{"formula": "FeCoP", "sg": "Pnma", "case": "(112) surface, slab: large", "xc": "DFT (r2SCAN)", "ΔE_N* (r2SCAN) [eV]": -0.23}